- orthorhombic RhMo3B3 in No. 63: r²SCAN Mo 4d electron count per atom (filled states) 5.1, occupied Mo 4d band center relative to the Fermi level -3.37 eV, Rh 4d electron count per atom (filled states) 8.1, occupied Rh 4d band center relative to the Fermi level -3.80 eV, B 2p electron count per atom (filled states) 2.5, occupied B 2p band center relative to the Fermi level -4.96 eV
- monoclinic C8H4Cu3N7 in No. 15: r²SCAN+rVV10 H 1s electron count per atom (filled states) 0.6, occupied H 1s band center relative to the valence band maximum -6.85 eV
- RhGeSe4 in C2/m: r²SCAN+rVV10 Rh 4d electron count per atom (filled states) 7.9, occupied Rh 4d band center relative to the Fermi level -2.69 eV, Ge 4s electron count per atom (filled states) 1.4, occupied Ge 4s band center relative to the Fermi level -8.73 eV, Ge 4p electron count per atom (filled states) 2.3, Se 4p electron count per atom (filled states) 4.2
- rhombohedral Al2CuPt4Mg in No. 166: r²SCAN Pt 5d electron count per atom (filled states) 9.2, occupied Pt 5d band center relative to the Fermi level -3.94 eV, Cu 3d electron count per atom (filled states) 9.7, occupied Cu 3d band center relative to the Fermi level -2.73 eV, Al 3p electron count per atom (filled states) 2.4, occupied Al 3p band center relative to the Fermi level -4.70 eV
- tetragonal BiAg2SrSb in No. 129: r²SCAN+rVV10 Ag 4d electron count per atom (filled states) 9.8, occupied Ag 4d band center relative to the Fermi level -5.08 eV, Bi 6s electron count per atom (filled states) 1.9, occupied Bi 6s band center relative to the Fermi level -11.02 eV, Bi 6p electron count per atom (filled states) 3.6, occupied Bi 6p band center relative to the Fermi level -2.99 eV
- C32H26N2O4 in P-1: r²SCAN+rVV10 N 2p electron count per atom (filled states) 3.2, occupied N 2p band center relative to the valence band maximum -5.71 eV
- orthorhombic CoNbZr in No. 69: r²SCAN Zr 4d electron count per atom (filled states) 3.2, occupied Zr 4d band center relative to the Fermi level -1.94 eV, Nb 4d electron count per atom (filled states) 4.3, occupied Nb 4d band center relative to the Fermi level -1.86 eV, Co 3d electron count per atom (filled states) 7.9, occupied Co 3d band center relative to the Fermi level -1.97 eV
- tetragonal Pt5Pd4Co in No. 123: r²SCAN Co 3d electron count per atom (filled states) 7.6, occupied Co 3d band center relative to the Fermi level -2.87 eV, Pd 4d electron count per atom (filled states) 9.2, occupied Pd 4d band center relative to the Fermi level -2.78 eV, Pt 5d electron count per atom (filled states) 9.0, occupied Pt 5d band center relative to the Fermi level -3.25 eV